Within r²SCAN, SmCoC2 [Amm2, #38] is found to have a V/N of 12.5 Å3/atom.
K3Ba2PuO6 [C2/m, #12] was studied in r2SCAN+U, where its V/N equals 19.2 Å3/atom.
Within r2SCAN+U, Ba2UNpO6 [C2/m, #12] is found to have a V/N of 17.2 Å3/atom.
BaPbHgO2I2 [Cm] was studied in r2SCAN+rVV10, where its V/N equals 27.2 Å3/atom.
Within r²SCAN, SmPt2Ge2 [P4/nmm, #129] is found to have a V/N of 18.7 Å3/atom.
Within r2SCAN+U, V3Sb(PO4)4 [Pm, #6] is found to have a V/N of 12.4 Å3/atom.
Within r²SCAN, ZnPdF5 [C2/c, #15] is found to have a V/N of 13.7 Å3/atom.
Within r2SCAN+rVV10, LaSn2Sb [P4/mmm, #123] is found to have a V/N of 27.5 Å3/atom.